Calculated properties

BiSbO4 (Pnna, orthorhombic)
functional: r2SCAN meta-GGA
mass density: 8.12 g cm⁻³
formation energy with respect to competing phases: -70 meV/atom
cohesive energy (E_coh): 4.21 eV atom⁻¹

AlPaC2 (P3m1, trigonal), neutral aluminum vacancy (V_Al)
functional: r2SCAN meta-GGA
vacancy-induced Δμ_tot: 1 μ_B